First-principles data

When P-4m2 Si3Ge doped with 1.5×10²¹ cm⁻³ In (4.17% of the Si sites) (ordered alloy, periodic array of neutral dopants, site beside 2 Si and 2 Ge, at the undoped r2SCAN lattice, site symmetry mm2, no spin-orbit coupling) is calculated with TASK on r2SCAN geometries (remark: not checked against measurements; another form is close in energy, and other methods may prefer it), the impurity scattering potential for holes (rms matrix element times cell volume) at q = 0.81 Å⁻¹ and 0.34 eV from the valence band edge is 170 eV Å³.
When monolayer Ga2Se3 in the α-In2Se3 structure (at -1% biaxial strain, uniform polarization reversal at fixed lattice) is calculated with LDA (remark: not checked against measurements; the gap closes away from the polar form, so it's sensitive to the k-mesh), the switching barrier is 99.81 meV per 5-atom cell.
We ran PBEsol on cubic BaNbO3 (r2SCAN structure) and found that its ballistic-limit conductance per cross-sectional area, current crossing the (001) plane is 0.436 ×10¹⁵ S/m², its ballistic-limit conductance per cross-sectional area, current crossing the (110) plane is 0.498 ×10¹⁵ S/m² and its ballistic-limit conductance per cross-sectional area, current crossing the (111) plane is 0.514 ×10¹⁵ S/m².
When the reaction Rh(hfac)(CO)* → Rh(hfac)* + CO* on Rh(211) (hfac: hexafluoroacetylacetonate) is calculated with harmonic transition-state theory on optB88-vdW//rev-vdW-DF2 (remark: the same calculation in rev-vdW-DF2 missed its lab check on barriers), the lg(k_fwd/s⁻¹) at 200 °C is 11.6, the lg(k_fwd/s⁻¹) at 300 °C is 11.8, the lg(k_fwd/s⁻¹) at 400 °C is 12.0 and the log₁₀(k_−1/s⁻¹), reverse step, per site with θ = 1 for each reacting adsorbate, T = 300 °C is 11.5.
We ran ωB97M-V without VV10//ωB97X-D3(BJ) on gaseous AlBr3(CO) (name: tribromo(carbonyl)aluminium) and found that its electric dipole moment is 2.85 D.
We ran PBE0-D3(BJ)//ωB97X-D3(BJ) on the gas-phase ion-pair formation e⁻ + MgH(OEt) → MgH⁺ + OEt⁻ + e⁻ (remark: not checked against measurements) and found that its E_th (thermochemical, 0 K) is 9.45 eV.
When the dissociation of adsorbed CCO into adsorbed C2 and O on W(110) is calculated with RPBE//rev-vdW-DF2, the activation barrier relative to the adsorbed reactant is 0.75 eV.
When an O atom (neighbours Zn at 1.94 Å (which has 5 O), In at 2.04 Å (6 O), In at 2.05 Å (5 O); 3.16 Å from the defect) at an O vacancy (charge 0; the missing O was bonded to 3 In and 1 Zn; nearest metals In at 1.9 Å, In at 2.0 Å, In at 2.4 Å, Zn at 2.7 Å and Ga at 3.6 Å) in amorphous In-Ga-Zn-O (In:Ga:Zn = 4:1:1) is calculated with r2SCAN ΔSCF (remark: not checked against measurements; a learned potential made the glass; it may ionize in a larger cell), the O 1s BE shift vs. mean O BE of the defect-free film is -0.77 eV.
When the reaction MoO2Cl2 → MoO2Cl* + Cl* at a full inhibitor layer of butylphosphonic acid (bound by BuPO3H2 → PC4H10O3* + ½ H2; 5.4 per nm²) on bare Cu(111) (1.48 nm² cell) is calculated with rev-vdW-DF2//r2SCAN+rVV10 (remark: not checked against measurements; includes a rearrangement of the surface; the inhibitors move aside, over an unknown barrier), the E(adsorbed products) − E(separated reactants) is 0.89 eV.
When anatase TiO2 with 2 Al for Ti and 1 O vacancy in 24 formula units (lowest arrangement found, stress-free, space group P2/m, the ideal anatase cell's axes a ≤ b) is calculated with r2SCAN+rVV10 (remark: not checked against measurements), the unit cell parameter a is 3.741 Å, the cell parameter along the b axis is 3.800 Å, the lattice parameter c is 9.575 Å, the volume per formula unit is 34.03 Å³ and the maximum absolute deviation of the lattice angles α, β, γ from 90° is 0.3 °.
We ran scalar-relativistic CCSD(T) on a two-atom system of uncharged Nb and Os in free space (lowest electronic state found, relative to the separate atoms) (remark: not checked against measurements) and found that its interatomic potential energy U(r) at r = 0.4 Å is 7174.8 eV, its interatomic potential energy U(r) at r = 0.45 Å is 5017.5 eV, its interatomic potential energy U(r) at r = 0.5 Å is 3536.7 eV, its interatomic potential energy U(r) at r = 0.6 Å is 1883.0 eV, its interatomic potential energy U(r) at r = 0.7 Å is 1079.7 eV and its interatomic potential energy U(r) at r = 0.8 Å is 635.6 eV.
We ran scalar-relativistic CCSD(T) on a two-atom system of uncharged Cl and Sc in free space (lowest electronic state found, relative to the separate atoms) (remark: not checked against measurements) and found that its interatomic potential energy U(r) at r = 0.15 Å is 12214.0 eV, its interatomic potential energy U(r) at r = 0.2 Å is 7016.6 eV, its interatomic potential energy U(r) at r = 0.25 Å is 4503.1 eV, its interatomic potential energy U(r) at r = 0.3 Å is 3029.2 eV, its interatomic potential energy U(r) at r = 0.35 Å is 2071.7 eV and its interatomic potential energy U(r) at r = 0.4 Å is 1467.1 eV.
We ran r2SCAN on La substituting for Hf (La_Hf) in HfSiO4 (I41/amd) (in its lowest form at each charge) (remark: not checked against measurements) and found that its lowest of the three principal elastic dipole components, charge -1, Fermi level pinned to the VBM (positive = lattice dilation) is 26.5 eV, its middle of the three eigenvalues of the elastic dipole P, charge state q = -1, Fermi level pinned at the VBM, P > 0 for expansion is 26.5 eV and its highest elastic dipole principal value for the defect with charge -1, Fermi level at the top of the valence band (expansion positive) is 27.4 eV.
We ran B3LYP-D4/C-PCM with no outer waters on [WO2Cl(OH)3]²⁻(aq) (distorted octahedral, singlet) and found that its r(O–H) for the most positive H is 0.969 Å, its ZPE is 120.1 kJ/mol and its coordination number of tungsten is 6.
When an As interstitial (As_i) in zinc blende GaP (F-43m) is calculated with r2SCAN with HSE06 band edges (remark: a lower state may be missing; a charge may not be stable; an unsure finite-size correction; the guest may have taken a host atom's site), the transition level ε(2+/3+) measured from the VBM is 0.05 eV and the transition level ε(2+/3+) measured down from the CBM is 2.21 eV.
When rock salt AlN with Mg on 16.7% of the cation sites and Si on 16.7% of the cation sites (stress-free, one quasi-random Al32Mg8Si8N48 cell) is calculated with r2SCAN+rVV10, the mean Bader net atomic charge on aluminum is 2.54 e, the mean Bader net atomic charge on silicon is 3.14 e, the mean Bader net atomic charge on magnesium is 1.71 e and the mean Bader net atomic charge on nitrogen is -2.50 e.